Computed values

Within LDA, YF₃ (yttrium fluoride) [P6₃/mmc, no. 194] is found to have a hole mass (harmonic mean over directions) of 2.284 m_e.
Ru4Pd5 [I4/mmm] was studied in r2SCAN+rVV10, where its volume equals 14.1 Å³ per atom.
Within rev-vdW-DF2, SnPbC₂ [P3m1, no. 156] is found to have a volume of 18.2 Å³ per atom.
ZrCrSi₄C₆ [Pmm2, no. 25] was studied in LDA, where its calculated band gap equals 0.00 eV.
SrZrO₃ (strontium zirconate) [Cmcm, no. 63] (at a pressure of 2.5 GPa) was studied in revM11, where its calculated band gap equals 10.89 eV.
Na₂ScTiO₄ [P2/m, no. 10] was studied in PBEsol, where its density of states within about 0.2 eV of the Fermi level equals 0.370 states/eV per atom, its spin polarisation near the Fermi level equals 65.27 % and its largest spin moment on one atom equals 0.691 μB.
ZrMn₂Zn₃ [P4/mmm, no. 123] (-1% isotropic strain within the (001) plane) was studied in PBEsol, where its density of states within about 0.4 eV of the Fermi level equals 0.667 states/eV per atom, its largest spin moment on one atom equals 3.237 μB, its energy relative to the unstrained cell equals 0.486 meV/atom and its mean in-plane stress, positive in tension equals -0.700 GPa.
MoCu₃Te₄ [P4̄3m, no. 215] was studied in HSE06 (remark: doubtful: it includes the strain energy of another functional's geometry), where its formation energy equals -0.13 eV per atom.